Formula  Symmetry  Case  Method  Remark  Result
CoSi(100) slab with one Zn atom substituted at the Si site 0.6 Å below its Co/Si-terminated surface  -  -  r2SCAN+rVV10 on rescaled rev-vdW-DF2 geometries  the same calculation in rev-vdW-DF2 missed its lab check on pure metals; the slab may have a lower magnetic state  segregation energy E_seg with respect to the same type of site at a depth of 4.4 Å (negative if this site is favoured) -0.13 eV
one W dopant at a first-layer Ti lattice site of the Ti(0001) slab  -  -  RPBE on rescaled rev-vdW-DF2 geometries  the same calculation in rev-vdW-DF2 missed its lab check on pure metals; magnetic, but relaxed without spin; reference state: magnetic, but relaxed without spin  segregation energy E_seg with respect to the same type of site at a depth of 4.5 Å (negative if this site is favoured) -0.08 eV
nickel monoaluminide  Pm-3m, No. 221  Mo substituting for Al at the (112) antiphase boundary, R = 1/2[11-1]  RPBE on r2SCAN geometries  not checked against measurements  E_seg at the site nearest the fault plane, negative for binding -0.648 eV
boron nitride  F-43m, No. 216  Ti_B at the (111) CTB, rotation twin, q = +1  PBEsol on r2SCAN geometries  not checked against measurements  dopant segregation energy at the site closest to the fault plane, taken from the side of the polar fault with the lower dopant energy, negative values meaning segregation is favored -0.038 eV; minimum segregation energy over sites near the planar fault, for the side of the polar fault on which the defect has the lower energy, negative if bound to the fault -0.363 eV
iridium  Fm-3m, No. 225  S_Ir at the (111) CTB  RPBE on r2SCAN geometries  not checked against measurements; a lower structure may be missing  E_seg at the site nearest the fault plane, negative for binding -0.185 eV
tantalum disilicide  P6_222, No. 180  Ge_Ta at the (0001) stacking fault, R = 1/6[2-1-10]  PBEsol on r2SCAN geometries  not checked against measurements; a lower structure may be missing  E_seg at the site nearest the fault plane, negative for binding -0.129 eV
As in place of one Ni atom in the top plane of the Ni-terminated δ-Ni2Si(100) surface  -  axes b < a < c  BEEF-vdW on rescaled rev-vdW-DF2 geometries  the same calculation in rev-vdW-DF2 missed its lab check on pure metals; metastable, as the impurity lies lower away from the site  segregation energy E_seg with respect to the same type of site at a depth of 4.4 Å (negative if this site is favoured) -2.98 eV
germanium  Fd-3m, No. 227  Zr_Ge at the (111) CTB, net charge 0 e  PBEsol on rescaled r2SCAN geometries (VASP)  not checked against measurements; a lower structure may be missing  E_seg at the site nearest the fault plane, negative for binding 0.146 eV; minimum segregation energy among sites near the fault, negative if attractive -0.492 eV
W  Im-3m  Re on W's site at the top of the slip by 1/2[11-1] on (112)  r²SCAN  not checked against measurements  E_seg at the site nearest the fault plane, negative for binding -0.339 eV
ruthenium metal  Fm-3m, No. 225  Y_Ru at the (111) CTB  RPBE on r2SCAN geometries  not checked against measurements; the reference site may not be converged  E_seg at the site nearest the fault plane, negative for binding 0.511 eV; minimum segregation energy among sites near the fault, negative if attractive -0.121 eV
indium(III) phosphide  F-43m, No. 216  He interstitial at the (111) intrinsic stacking fault, net charge 0 e  r2SCAN (VASP)  not checked against measurements  segregation energy for the most stable site in the planar fault, with negative values meaning binding -0.170 eV
aluminum nitride  P6_3mc, No. 186  Sn_Al at the (10-10) IDB* inversion domain boundary, net charge +1 e  PBEsol on r2SCAN geometries  not checked against measurements  E_seg at the site nearest the fault plane, negative for binding 0.137 eV; minimum segregation energy among sites near the fault, negative if attractive -0.015 eV